Calculated properties

Task: estimate the r2SCAN result for TaMo₂Si₃C₆ (No. 156).
Answer: average DOS within approximately ±0.4 eV of the Fermi level 0.399 states/eV per atom

Q: What does r2SCAN+D3(BJ) give for ReMo₃SSe₇ (No. 6)?
A: The average DOS within approximately ±0.4 eV of the Fermi level is 0.229 states/eV per atom.

Q: What does r2SCAN give for MnRuIrGa (No. 160)?
A: The average DOS within approximately ±0.4 eV of the Fermi level is 0.495 states/eV per atom and the max. atomic spin moment m_s is 3.520 μB.

Q: What does PBEsol give for CuRh2Te4 (Fd-3m)?
A: The average DOS within approximately ±0.4 eV of the Fermi level is 0.386 states/eV per atom.

Q: What does rev-vdW-DF2 give for GeSe₂ (No. 205)?
A: The average DOS within approximately ±0.4 eV of the Fermi level is 0.372 states/eV per atom, the modulus of rigidity (Hill average) is 8.38 GPa, the E_VRH is 23.66 GPa, the energy per atom referenced to the P41212 structure is 60.05 meV/atom, the ν_H is 0.411 and the longitudinal sound velocity v_l (polycrystalline) is 3.310 km/s.
When GeSe2 (amorphous) is measured, the shear modulus is 10 GPa and the Young's modulus is 27.5 GPa.

Task: estimate the r2SCAN result for Cu₆S₅Se (No. 160).
Answer: average DOS within approximately ±0.4 eV of the Fermi level 0.775 states/eV per atom

Task: estimate the HSE06 result for Nb₂FeNi₉ (No. 123).
Answer: average DOS within approximately ±0.4 eV of the Fermi level 0.482 states/eV per atom, spin polarization P close to the Fermi level 1.87 % and max. atomic spin moment m_s 3.675 μB

Task: estimate the N12 result for MgNi₈ (No. 139) (AFM stacking of FM (001) layers).
Answer: average DOS within approximately ±0.4 eV of the Fermi level 1.983 states/eV per atom and max. atomic spin moment m_s 0.000 μB

Q: What does r2SCAN give for ordered Ta₂.₇₅Nb₀.₂₅Cr (No. 221) (+2% axial strain in the [111] direction)?
A: The average DOS within approximately ±0.4 eV of the Fermi level is 1.189 states/eV per atom, the strain energy per atom is 1.941 meV/atom and the uniaxial normal stress (compression negative) is 1.963 GPa.

Q: What does HSE06 give for Nb7Ni (R-3m) (+0.5% uniaxial strain along [11-20])?
A: The average DOS within approximately ±0.4 eV of the Fermi level is 0.735 states/eV per atom, the strain energy per atom is 0.177 meV/atom and the uniaxial normal stress (compression negative) is 0.763 GPa.

Q: What does LDA give for AuInO₂ (No. 166)?
A: The average DOS within approximately ±0.4 eV of the Fermi level is 0.185 states/eV per atom.

Task: estimate the r2SCAN result for InSbTe₄ (No. 2).
Answer: average DOS within approximately ±0.4 eV of the Fermi level 0.535 states/eV per atom

Q: What does r2SCAN give for Y₂CuPtGa₄Al₈ (No. 139) (remark: doubtful)?
A: The average DOS within approximately ±0.4 eV of the Fermi level is 0.186 states/eV per atom.

Task: estimate the PBEsol result for V₅Ni (No. 194) (using the Ta₅Ni cell parameters).
Answer: average DOS within approximately ±0.4 eV of the Fermi level 1.740 states/eV per atom, spin polarization P close to the Fermi level 3.85 % and max. atomic spin moment m_s 0.412 μB

Task: estimate the EV93 result for Fe2BC (P-6m2) (on the lattice of Ru2BC).
Answer: average DOS within approximately ±0.4 eV of the Fermi level 0.730 states/eV per atom, spin polarization P close to the Fermi level -6.36 % and max. atomic spin moment m_s 1.222 μB

Q: What does vdW-DF2 give for Zr₂NiSi (No. 51)?
A: The average DOS within approximately ±0.4 eV of the Fermi level is 0.840 states/eV per atom.

Q: What does PBEsol give for Cu₂SnBi (No. 164) (P-3m1 ordering, 25% unlike pairs)?
A: The average DOS within approximately ±0.4 eV of the Fermi level is 0.372 states/eV per atom.

Q: What does optB88-vdW give for TiNb₃S₄Se₄ (No. 156)?
A: The average DOS within approximately ±0.4 eV of the Fermi level is 0.638 states/eV per atom and the max. atomic spin moment m_s is 0.002 μB.

Q: What does PBEsol give for W₅Te₈ (No. 12) (-0.75% axial strain in the [001] direction)?
A: The average DOS within approximately ±0.4 eV of the Fermi level is 0.552 states/eV per atom, the strain energy per atom is 0.513 meV/atom and the uniaxial normal stress (compression negative) is -0.979 GPa.

Task: estimate the r2SCAN result for Cu₂ZnSiTe₄ (No. 39).
Answer: average DOS within approximately ±0.4 eV of the Fermi level 0.185 states/eV per atom

Task: estimate the OFR2 result for Au4In3Sn3Sb2 (R3m) (+0.5% biaxial strain in the (0001) plane).
Answer: average DOS within approximately ±0.4 eV of the Fermi level 0.435 states/eV per atom

Task: estimate the r2SCAN result for CrAu₃ (No. 194) (FM configuration).
Answer: average DOS within approximately ±0.4 eV of the Fermi level 0.435 states/eV per atom, spin polarization P close to the Fermi level 22.05 % and max. atomic spin moment m_s 3.606 μB

Q: What does PBEsol give for TiCr2NbO8 (C222)?
A: The average DOS within approximately ±0.4 eV of the Fermi level is 0.302 states/eV per atom, the spin polarization P close to the Fermi level is 98.46 % and the max. atomic spin moment m_s is 2.356 μB.

Task: estimate the HSE06+D3(BJ) result for Ta₂Sn₃S₁₀ (No. 164) (using the Ta₂Sn₃Se₁₀ cell parameters).
Answer: average DOS within approximately ±0.4 eV of the Fermi level 0.232 states/eV per atom